Simulation summary

[r2SCAN meta-GGA] tetragonal GaInAg₂S₄ in I4̄: electronic permittivity by r2SCAN = 6.39
[r2SCAN meta-GGA] cubic Ca₃PI₃ in I4₁32: electronic permittivity by r2SCAN = 4.57